DFT results

Compound  Symmetry  System  Theory  Result
Cs3GaO3  C2/m  -  an optimally tuned hybrid with spin-orbit coupling  calculated band gap 5.19 eV
orthorhombic Al8Co2Mn  Cmmm, orthorhombic  spin-unpolarized  r2SCAN meta-GGA  ρ 3.68 g/cm³; cohesive energy 3.89 eV/atom; DOS at the Fermi level 0.58 per eV per atom